Computed values

CaCoCrWSe$_{6}$ [P-1, #2] / DFT-r2SCAN / formation energy: -0.84 eV per atom
Mg$_{3}$NTe$_{2}$ [P2$_{1}$/m, #11] / r2SCAN+rVV10 / formation energy: -0.86 eV per atom
ZnWO4 [P2/c] / B3LYP / formation energy: -2.12 eV per atom [lab value: formation enthalpy = -293 kcal/mol (298 K)]
VO [P2$_{1}$2$_{1}$2, #18] / r2SCAN+U / formation energy: -1.76 eV per atom [lab value: VO (cubic, Fm-3m): formation enthalpy = -432 kJ/mol, or -2.24 eV/atom]